First-principles data

The removal of one surface atom as Zr(g) on ZrN(100) slab, initially bare, with S surface coverage of 1.2 atoms per square nanometre (0.84 nm^2 surface supercell) was studied in rev-vdW-DF2//r²SCAN+rVV10 (remark: not checked against measurements; an upper bound), where its removal energy (at the easiest site found, with any ligands taken from the surface) equals 9.74 eV.
the reaction Ni(iPr-amd)2* → Ni(iPr-amd)* + iPr-amd* on Al/Ni-terminated NiAl(110) (iPr-amd: N,N'-diisopropylacetamidinate) was studied in rev-vdW-DF2 (remark: this method missed its lab check), where its activation barrier from the adsorbed reactant equals 0.21 eV and its energy of the transition state relative to the gas-phase reactant equals -1.86 eV.
Within PBEsol ΔSCF on r²SCAN geometries, a Ti atom (bonded to 5 N at 1.96 to 2.16 Å and 1 O at 2.16 Å; bonded to the added O; 2.2 Å into the electrode from the electrode's other outer plane) at O on N's site (4.3 Å into the electrode from the electrode's outer plane) in a stack of monoclinic ZrO2(010) between TiN(001) electrodes with 5.5 more O per nm² (remark: atoms' shifts narrowly missed their lab check; one small model of the interface) is found to have a core-level Ti 2p3/2 binding energy (from the Fermi level, calibrated to one measured line) of 455.73 eV, a core-level Ti 2p binding-energy shift (relative to the mean line inside the electrode without the defect) of 0.24 eV, an initial-state part of the Ti 2p shift (relative to the mean line inside the electrode without the defect) of 0.32 eV and a final-state (screening) part of the Ti 2p shift (relative to the mean line inside the electrode without the defect) of -0.08 eV.
Within r²SCAN+rVV10, the reaction O-SiHCl2* + H2 → O-SiH2Cl* + HCl (co-reactant's ligand exchange; following O-H* + SiHCl3 → O-SiHCl2* + HCl; the grafted Si is bonded to one O of the surface) on α-cristobalite SiO2(101) with a single-silanol density of 4.9 nm⁻² (slab area 1.63 nm² per cell) (remark: charges from the smooth valence density) is found to have a Bader charge of the reacting Si atom at the transition state of 2.88 e and a Bader charge of the reacting Cl atom at the transition state of -0.68 e.
Within r²SCAN, a helium interstitial defect (He_i) in Ta2N (tantalum heminitride) (No. 162) (a further low-energy site, He surrounded by 4 Ta and 3 N, offset 1.44 Å from the closest undisplaced Ta position) (remark: rough, from a coarse k-mesh) is found to have a relaxation volume of 5.8 Å³.
N on S's site next to W on Mo's site in 2H-MoS2 (P63/mmc) (2H polytype, at the measured lattice, charge -1, Cs symmetry, local vibrational mode: the 3rd highest of 4) was studied in RPBE, where its harmonic wavenumber equals 532 cm-1.
The reaction HF(g) → HF(surface, split or whole) on 4H-SiC(0001), with one H on each top Si atom, after adsorbing 6.1 HF per nm² (0.98 nm² cell) was studied in HSE06//r²SCAN+rVV10 (remark: r2SCAN+rVV10 missed its lab check on metals; a rebuilt layer, which a real surface needn't reach; on the hexagonally stacked one of this polytype's two terraces), where its mean reaction energy (from zero up to this coverage) equals -0.90 eV and its mean reaction energy (from 4.1 per nm² up to this coverage) equals -0.94 eV.
The band of the antisymmetric C-H stretch of CH3 bonded to N (2 modes per cell) at the reacting site after the step SiMe3* → SiMe2* + Me* (earlier: SiMe3(NMe2) dissociates at its bond to NMe2) on clean Ir(111) (supercell cross-section 1.0 nm²) was studied in rev-vdW-DF2 (remark: such values missed their lab check in r2SCAN+rVV10; the product may have lower forms), where its harmonic wavenumber (intensity-weighted mean) equals 2975 cm-1.